1. PrCrTeO6 in P-31c: r2SCAN+rVV10 modulus of rigidity (G) 67 GPa, E-modulus 177 GPa